formula & system & method & Wiberg bond index of the Si–Si bond to the leaving group & net atomic charge of the silicon centre from intrinsic atomic orbitals [e] & IAO atomic charge on the departing Si atom [e] & Wiberg bond index of the forming Si–O bond \\
\hline
first transition state in the aqueous oxidation of the Si-Si bond of SiH(OH)-SiH2 in the ring SiH(OH)(SiH2)5 (a cluster model of amorphous silicon) by peracetic acid & 3 further explicit waters, etchant at 1 mol/L, multistep oxidation; at this point: Si-O forms and 2 H transfers & ωB97M-V/SMD//B3LYP-D4 & 0.91 & 0.72 & 0.14 & 0.34 \\